Simulation summary

formula & space group & system & theory & remark & result & experiment \\
\hline
In2Ga2S3Se3 & Cm & - & rVV10 & - & calculated energy of the lowest unoccupied state relative to the highest occupied state 0.168 eV & - \\
half-Heusler HoPtSb & - & - & HSE06 & - & DOS near E$_F$ (about ±0.4 eV) 1.403 states/eV per atom; near-E$_F$ spin polarization -76.27 %; largest local spin magnetic moment μ$_{spin}$ 3.558 Bohr magnetons & - \\
monoclinic Sr$_2$CuF$_8$ & C2/m, monoclinic & - & PBEsol+DMFT & - & largest paramagnetic-state d-shell local moment at long times 0.863 Bohr magnetons; largest equal-time local magnetic moment of any d shell 1.270 Bohr magnetons & - \\
tetragonal Hf$_5$MnRh$_4$ & P4/mmm, tetragonal & (110) surface plane, t$_{film}$ = 9.0 Å & PBEsol & - & DOS near E$_F$ (about ±0.2 eV) 0.716 states/eV per atom; near-E$_F$ spin polarization -26.09 %; largest local spin magnetic moment μ$_{spin}$ 1.947 Bohr magnetons & - \\
eta-Fe$_5$Si$_3$ & - & - & MS-PBEl & - & DOS near E$_F$ (about ±0.4 eV) 0.618 states/eV per atom; near-E$_F$ spin polarization -45.07 %; largest local spin magnetic moment μ$_{spin}$ 2.079 Bohr magnetons & ordered moment = 1.05 μB (D8_8 (Mn5Si3 type), for Fe, 0 K, 4d site) \\
rhombohedral Ni$_2$GaGeO$_6$ & R3, rhombohedral & point defect V$_{Ga}$ (q = 0), 40 atoms per supercell, pure elements as reference & r²SCAN & doubtful & E$_f$ 5.91 eV & - \\
trigonal Zr$_4$S$_2$Se$_5$Te & P3m1, trigonal & point defect O$_{S}$ (site 1 of 2), substitution level 1/6 & r2SCAN+D3(BJ) & doubtful & DOS near E$_F$ (about ±0.4 eV) 0.167 states/eV per atom & - \\
Mg2AgGaS4 & I-42m & (100) surface, 8.5 Å film & r²SCAN & - & γ$_{surf}$ 0.94 J/m² & - \\
CoPTe & Pmn21 & (100) surface, 3.6 Å film & r²SCAN & - & vacuum work function 4.65 eV & - \\
hexagonal ScAgZn$_4$ & P6$_3$mc, hexagonal & - & r²SCAN & doubtful & mixing energy relative to ScZn$_2$ and AgZn$_2$ in the P63/mmc structure -7.328 meV per atom & - \\
double perovskite Ba$_2$LuBiO$_6$ & - & point defect V$_{O}$ (q = 0), 30 atoms per supercell, pure elements as reference & HSE06 & doubtful: it includes the strain energy of another functional's geometry & E$_f$ 2.36 eV & - \\
hilgardite-1A (Ca$_2$H$_2$B$_5$O$_{10}$Cl) & P1, triclinic & point defect V$_{H}$ (q = 0) (site 1 of 2), 40-atom supercell & RS-DDH & - & calculated width of the largest electronic gap close to E$_F$ 4.588 eV; calculated energy of the lowest unoccupied state relative to the highest occupied state 3.875 eV; cell spin magnetic moment 1 Bohr magnetons; largest local spin magnetic moment μ$_{spin}$ 0.560 Bohr magnetons & - \\
ferruccite (NaBF$_4$) & Cmcm, orthorhombic & (100) surface plane, t$_{film}$ = 10.2 Å & LDA & - & electron affinity χ 1.98 eV & - \\
trigonal CdZnO$_2$ & P3m1, trigonal & point defect V$_{Cd}$ (q = 0) (site 1 of 3), 36-atom supercell & r²SCAN & doubtful: the moment doesn't fit the electron count, so bands are partly filled on this k-mesh & calculated width of the largest electronic gap close to E$_F$ 0.458 eV; calculated energy of the lowest unoccupied state relative to the highest occupied state 0.000 eV & - \\
rhombohedral SnGeIn$_4$Se$_8$ & R3m, rhombohedral & point defect V$_{In}$ (q = 0) (4-fold site), 28 atoms per supercell, pure elements as reference & PBEsol & - & E$_f$ 0.39 eV & - \\
LaGaSbBi & C2221 & - & PET-OMat-S (machine-learned potential) & without LO-TO splitting & ω$_{max}$(Γ) 192 1/cm & - \\